{"formula": "(0 1 0) TlK2Br3 surface", "sg": "Immm, #71", "case": "16.3 Å slab", "xc": "HSE06", "calculated band gap [eV]": 4.59}
{"formula": "Ga2Ca2O5", "sg": "Ima2, #46", "case": "Cd on the Ga site (4-fold site), 12.5% Cd substitution", "xc": "PBEsol", "remark": "doubtful", "net μ_spin per cell [μB]": 0.333, "maximum local spin moment [μB]": 0.081}
{"formula": "CdYCsBr6", "sg": "P312, #149", "xc": "vdW-DF-cx", "remark": "doubtful: it includes the strain energy of another functional's geometry", "formation energy per atom [eV/atom]": -1.77}
{"formula": "(11-20) tungsten diboride surface", "sg": "R-3m, #166", "case": "9.0 Å slab", "xc": "BLYP", "remark": "doubtful: it includes the strain energy of another functional's geometry", "E_surf [J m-2]": 2.17}
{"formula": "(11-20) CuNiCa2 surface", "sg": "R3m, #160", "case": "6.1 Å slab", "xc": "r2SCAN", "⟨d_NN⟩ [angstrom]": 2.608, "vertical distance between the film's topmost and bottommost nuclei [angstrom]": 4.060, "closest atom–atom distance [angstrom]": 2.289}
{"formula": "HfZr2TiN4", "sg": "P-6m2", "xc": "r²SCAN+rVV10", "DOS near E_F (about ±0.4 eV) [states/eV per atom]": 0.282}
{"formula": "monoclinic silver(I) carbonate", "case": "P on the C site, 25% P substitution", "xc": "HSE06", "calculated max. energy gap near E_F [eV]": 1.170, "calculated energy gap between occupied and unoccupied states [eV]": 0.000, "expt.": "undoped Ag2CO3 (monoclinic, P21/m): band gap = 2.5 eV"}
{"formula": "In8Pd2Ce", "sg": "C2/m, #12", "xc": "PET-OMat-S (machine-learned potential)", "B_0 [GPa]": 57}
{"formula": "In3NP2", "sg": "P3m1, #156", "case": "neutral In vacancy (next to 1 N), biaxially strained by +0.8% in the (0001) plane ({111} in cubic notation), cell of 24 atoms", "xc": "PBEsol", "calculated energy gap between occupied and unoccupied states [eV]": 0.000}
{"formula": "B3 beryllium sulphide", "case": "Te on the Be site, 1 out of 27", "xc": "r2SCAN", "calculated max. energy gap near E_F [eV]": 1.048, "calculated energy gap between occupied and unoccupied states [eV]": 1.048, "expt.": "undoped BeS (F-43m): band gap = 5.5 eV"}
{"formula": "Sn3Pd4Mg2", "case": "film, in (001) orientation,, ~9 Å thick ({0001} of the parent hexagonal lattice), outermost Sn replaced by Ga", "xc": "PBEsol", "DOS near E_F (about ±0.2 eV) [states/eV per atom]": 0.477}
{"formula": "Rh2Pd", "sg": "P-3m1", "case": "neutral B interstitial, 27-atom cell", "xc": "mBEEF", "DOS near E_F (about ±0.4 eV) [states/eV per atom]": 1.356}